Calculated properties

Q: What does r2SCAN+SOC give for Pt(Ag) (next to 12 Ag) in Ag7Au [Fm-3m] (1 out of 28)?
A: The ΔE_sub is 0.00 eV.

Task: estimate the HSE06 result for the (010) Cu2S3SeSiZn surface [Cm] (film thickness 3.7 Å).
Answer: computed band gap 3.15 eV

Q: What does HISS give for a (001) slab of CuLi2Sn2 (approximately 10 Å thick, with Zn on the outermost Li sites)?
A: The computed band gap is 0.00 eV.

Task: estimate the LMBJ result for Mg2Hg2Te3Se [Pm].
Answer: hole eff. mass (directional harmonic avg.) 0.483 m_0

Q: What does r2SCAN give for neutral V(Ge) (5-fold site) in Ge3MgRh4Sr2 [P-4m2] (30 atoms per supercell)?
A: The average displacement of first-nearest-neighbor atoms away from the defect site is 0.027 angstrom and the largest host-atom relaxation distance is 0.240 angstrom.

Q: What does r2SCAN give for a (100)-oriented surface of iridium(IV) oxide (IrO2) [P4_2/mnm] (film thickness 4.5 Å) (remark: doubtful: it includes the strain energy of another functional's geometry)?
A: The γ_surf is 2.18 J/m².

Task: estimate the HSE12s result for the (11-20) Co2CuNi surface [R3m] (film thickness 7.4 Å).
Answer: magnetic moment per atom 1.26 Bohr magnetons per atom

Task: estimate the r2SCAN result for YScAlIn3Te6 [C2].
Answer: average volume per atom 31.5 Å^3/atom

Task: estimate the r2SCAN result for neutral V(C) (site 5 of 5) in C5NbSi4 [P3m1] (70 atoms per supercell).
Answer: average displacement of first-nearest-neighbor atoms away from the defect site 0.127 angstrom and largest host-atom relaxation distance 0.191 angstrom

Task: estimate the rVV10 result for neutral Se(Te) in Se3Sn2Te [Pm] (24-atom supercell, referenced to the pure elements) (remark: doubtful: it relaxed to a cell whose proportions differ from the given one's by over 8%).
Answer: formation enthalpy -0.42 eV

Task: estimate the PBEsol result for a neutral Mg-on-La antisite in Ca3Mg8La [R3m] (48-atom cell).
Answer: DOS within ~0.4 eV of EF 0.729 states/eV per atom

Task: estimate the PBEsol result for neutral V(Ni) in MgNiPt2 [P4/mmm] (32 atoms per supercell) (remark: doubtful).
Answer: total spin moment per cell 5.303 μ_B

Q: What does r2SCAN give for Al3Ga2InN12Sc6 [P-1]?
A: The formation energy is -1.42 eV per atom.

Q: What does HSE06 give for AuCa4Zn [P4/mmm]?
A: The computed band gap is 0.00 eV.

Q: What does HSE06 give for Hg substituting for Al (14-fold site) in CaCu4Al8 [C2/m] (1 in 16)?
A: The DOS within ~0.4 eV of EF is 0.197 states/eV per atom.

Q: What does HISS give for the (10-10) CoFeNi2 surface [P-3m1] (film thickness 6.4 Å)?
A: The magnetic moment per atom is 1.69 Bohr magnetons per atom.